Formula	Space group	Case	Functional	Result
monoclinic ZnInGaTe4 (zinc indium gallium telluride)	C2, no. 5	under biaxial strain of +3% in the (001) plane, other dimensions fixed	r²SCAN	avg. NN distance r_NN 2.698 Å; minimum first-shell coordination distance d_min of In 2.839 Å; maximum first-shell bond length around indium 2.847 Å
platinum disulphide	-	sheet, +4.8% equibiaxial in-plane strain	GGA-PBE	avg. NN distance r_NN 2.441 Å; vertical height h between the lowest and highest atoms 2.271 Å; minimum first-shell coordination distance d_min of Pt 2.441 Å; maximum first-shell bond length around platinum 2.441 Å